the aqueous conversion of [In(C4H4O5)(H2O)3]⁺ (octahedral, singlet, ligand bound by 1 alcohol OH and 2 carboxyl O, protonated at coordinated alcohol O) to [In(C4H4O5)(H2O)4]⁺ (capped trigonal prismatic, singlet, ligand bound by 1 alcohol OH and 2 carboxyl O, protonated at coordinated alcohol O), balanced by liquid water; ligand, in any protonation state: L-malate | ωB97M-V/SMD//B3LYP-D4 with 12 explicit outer waters and a learned potential's vibrations (remark: not checked against measurements; unsure by about 10 kJ/mol) | change in standard Gibbs free energy at 25 °C 2.0 kJ mol⁻¹
the aqueous conversion of [Cu(C6H4N3)(H2O)4]⁺ (square pyramidal, doublet, ligand bound by 1 ring N) to [Cu(C6H4N3)(H2O)5]⁺ (octahedral, doublet, ligand bound by 1 ring N), balanced by liquid water; ligand, in any protonation state: benzotriazole | LC-ωPBE-D3(BJ)/SMD//B3LYP-D4 with no outer waters (remark: not checked against measurements) | change in standard Gibbs free energy at 25 °C 6.8 kJ mol⁻¹